DFT results

In2GaN3 in Cm
functional: PET-OMat-S (machine-learned potential)
elastic Debye temperature θ_D: 437.6 K